Cu2CdSiS3Se in Cm, #8, (0 1 0) slab, 11.6 Å film by hybrid DFT (HSE06) => IP 6.4 eV
Zr2MnCu in P4/mmm, (110) surface, 4.5 Å film by TASK => DOS near EF (about ±0.2 eV) 0.727 states/eV per atom, spin polarization near EF -27.24 %, largest single-site spin moment (m_max) 3.569 μ_B
ZnV2O4 in R3m by DFT-PBEsol => DOS near EF (about ±0.4 eV) 0.523 states/eV per atom, spin polarization near EF 84.10 %, largest single-site spin moment (m_max) 1.593 μ_B [experimental value: ZnV2O4 (spinel): ordered moment = 0.6 μB (for V, approximate, below Néel temperature)]
Sr3Cu2In4 in C2/m by DFT (r2SCAN) => formation energy from the elements -0.4 eV per atom